Calculated properties

compound & system & method & remark & quadrupole coupling C_Q of ⁶⁷Zn [MHz] \\
\hline
gallium zinc oxide (amorphous, 1 Ga per 5 Zn) & Zn atom (bonded to 4 O; 3.15 Å from the defect) at an O vacancy holding one H (charge +1; as H on metal; the missing O was bonded to 5 Zn; nearest metals Zn at 2.1 Å, Zn at 2.1 Å, Zn at 2.4 Å, Zn at 2.4 Å and Zn at 2.8 Å) & HSE06 on r²SCAN geometries & such values missed their lab check; a learned potential made the glass & 18.3 \\